Calculated properties

DyCoGa5 in No. 123 by PBEsol → calculated density 8.212 g/cc, mean nearest-neighbour (NN) spacing 2.578 Å, unit-cell edge length a 4.145 Å, unit cell dimension c 6.708 Å, mean distance between the dysprosium site and the 12 closest atoms 2.930 Å; vs measured: a = 4.216, c = 6.802 Å (HoCoGa5 type)
Cs3SO4F in I4/mcm by PBEsol → average volume per atom 21 Å³ per atom